free-standing (111) slab of polar orthorhombic (Pca21) HfO$_2$ with 5 cation layers, polar axis c, with 3 HCl taken up on each face per 45 Å² cell by r²SCAN+rVV10 (remark: not checked against measurements) => out-of-plane distance between metal-ion layers 1 and 2, numbered from the positively poled face 2.867 Å, out-of-plane distance between metal-ion layers 2 and 3, numbered from the positively poled face 2.977 Å, out-of-plane distance between metal-ion layers 3 and 4, numbered from the positively poled face 2.966 Å, out-of-plane distance between metal-ion layers 4 and 5, numbered from the positively poled face 3.011 Å
a free-standing (100) film of 7 cation layers cut from anatase (I41/amd) TiO2, bare by r²SCAN+rVV10 (remark: not checked against measurements) => cation layer 1–2 spacing (surface layer = 1, avg. of both sides) 1.655 Å, cation layer 2–3 spacing (surface layer = 1, avg. of both sides) 2.048 Å, cation layer 3–4 spacing (surface layer = 1, avg. of both sides) 1.849 Å
free-standing (001) slab of polar orthorhombic (Pca21) ZrO$_2$ with 6 cation layers, polar axis c, with 1 NH3 taken up on each face per 27 Å² cell, faces named by its polarization as cut by r²SCAN+rVV10 (remark: not checked against measurements; the film left that phase as it relaxed, and what it became depends on the search) => out-of-plane distance between metal-ion layers 1 and 2, numbered from the positively poled face 2.286 Å, out-of-plane distance between metal-ion layers 2 and 3, numbered from the positively poled face 2.849 Å, out-of-plane distance between metal-ion layers 3 and 4, numbered from the positively poled face 2.314 Å, out-of-plane distance between metal-ion layers 4 and 5, numbered from the positively poled face 2.849 Å, out-of-plane distance between metal-ion layers 5 and 6, numbered from the positively poled face 2.286 Å
a free-standing (110) film of 6 cation layers cut from tetragonal (P42/nmc) Hf0.5Zr0.5O2, indexed on a 3.6 × 3.6 × 5.2 Å cell, Hf and Zr in alternate planes, 1×2 cell, bare, held to its symmetry by r²SCAN+rVV10 (remark: not checked against measurements; keeps its phase only while its symmetry is held) => cation layer 1–2 spacing (surface layer = 1, avg. of both sides) 2.449 Å, cation layer 2–3 spacing (surface layer = 1, avg. of both sides) 2.591 Å, cation layer 3–4 spacing (surface layer = 1, avg. of both sides) 2.526 Å
free-standing (0001)-cut membrane of corundum-structured Ga$_2$O$_3$ (R-3c) comprising 6 cationic layers, indexed on a 5.0 × 5.0 × 13.4 Å cell, with 2 H2O taken up on each face per 22 Å² cell by r²SCAN+rVV10 (remark: not checked against measurements) => cation layer 1–2 spacing (surface layer = 1, avg. of both sides) 2.042 Å, cation layer 2–3 spacing (surface layer = 1, avg. of both sides) 2.293 Å, cation layer 3–4 spacing (surface layer = 1, avg. of both sides) 2.236 Å
(010)-cut slab of θ-Al$_2$O$_3$ (C2/m) with 5 cationic layers and vacuum on both sides, indexed on a 11.8 × 2.9 × 5.6 Å cell, bare by r²SCAN+rVV10 (remark: not checked against measurements; it may have no barrier to the lower form; only metastable) => out-of-plane distance between metal-ion layers 1 and 2, numbered from the termination with the higher vacuum level 1.604 Å, out-of-plane distance between metal-ion layers 2 and 3, numbered from the termination with the higher vacuum level 1.336 Å, out-of-plane distance between metal-ion layers 3 and 4, numbered from the termination with the higher vacuum level 1.658 Å, out-of-plane distance between metal-ion layers 4 and 5, numbered from the termination with the higher vacuum level 1.056 Å
a free-standing (0001) film of 6 cation layers cut from wurtzite (P63mc) AlN, 2×2 cell, with 2 × (NH2⁻ added on the positive face and H⁺ added on the negative face) per 33 Å² cell by r²SCAN+rVV10 (remark: not checked against measurements) => out-of-plane distance between metal-ion layers 1 and 2, numbered from the positively poled face 2.384 Å, out-of-plane distance between metal-ion layers 2 and 3, numbered from the positively poled face 2.458 Å, out-of-plane distance between metal-ion layers 3 and 4, numbered from the positively poled face 2.433 Å, out-of-plane distance between metal-ion layers 4 and 5, numbered from the positively poled face 2.438 Å, out-of-plane distance between metal-ion layers 5 and 6, numbered from the positively poled face 2.416 Å